DFT results

1. Ge₂Si₃C₃ [No. 6]: r²SCAN+SOC calculated band gap 0.0 eV
2. SrIn₂I₄ [No. 12]: r²SCAN50 calculated band gap 4.8 eV